DFT results

transition-state theory on optB88-vdW//r²SCAN+rVV10 predicts that dicarbonyl(cyclopentadienyl)(ethyl)ruthenium adsorbed on a full inhibitor layer of acetylacetone (enol) (bound by Hacac → C5H7O2* + ½ H2; 3.4 per nm²) on bare (100) face of TiN (1.78 nm² of surface per supercell) (remark: not checked against measurements; its electronic state is in doubt; with estimated vibrations) has a log10 of the rate constant of molecular desorption in s⁻¹ (150 °C) of 11.4 and a log10 of the rate constant of molecular desorption in s⁻¹ (250 °C) of 12.7.
transition-state theory on HSE06-D3(BJ)//r²SCAN+rVV10 predicts that tetrakis(dimethylamido)hafnium adsorbed on a full inhibitor layer of benzoic acid (bound by PhCOOH + OH* → C7H5O2* + H2O; 5.0 per nm²) on amorphous HfO2 surface bearing 6.7 OH groups per nm² (1.19 nm² of surface per supercell) (remark: not checked against measurements; one patch of a glass that a learned potential made; with estimated vibrations) has a log10 of the rate constant of molecular desorption in s⁻¹ (150 °C) of 11.0 and a log10 of the rate constant of molecular desorption in s⁻¹ (250 °C) of 12.5.
transition-state theory on optB88-vdW//r²SCAN+rVV10 predicts that tetrakis(dimethylamido)hafnium adsorbed on a full inhibitor layer of octylphosphonic acid (bound by OctPO3H2 → PC8H18O3* + ½ H2; 5.7 per nm²), less one molecule per cell, on clean (0001) surface of ruthenium (1.57 nm² of surface per supercell) (remark: not checked against measurements; the reference layer relaxed to a lower form; with estimated vibrations) has a log10 of the rate constant of molecular desorption in s⁻¹ (150 °C) of 8.4, a log10 of the rate constant of molecular desorption in s⁻¹ (250 °C) of 10.4 and a log10 of the rate constant of molecular desorption in s⁻¹ (350 °C) of 11.8.
transition-state theory on HSE06-D3(BJ)//r²SCAN+rVV10 predicts that tetrakis(dimethylamido)hafnium adsorbed on β-Si3N4(0001) surface with 6.0 Cl atoms and 6.0 NH groups per nm² (1.50 nm² of surface per supercell) (remark: not checked against measurements) has a log10 of the rate constant of molecular desorption in s⁻¹ (150 °C) of 12.2.
transition-state theory on r²SCAN+rVV10 predicts that Co(CO)3(NO) adsorbed on a full inhibitor layer of (dimethylamino)trimethylsilane (bound by SiMe3(NMe2) + H* → SiC3H9* + C2H7N; 2.8 per nm²) on amorphous SiO2 surface bearing 4.1 OH groups per nm² (1.45 nm² of surface per supercell) (remark: not checked against measurements; one patch of a glass that a learned potential made; the slab has a lower form; with estimated vibrations) has a log10 of the rate constant of molecular desorption in s⁻¹ (150 °C) of 12.4.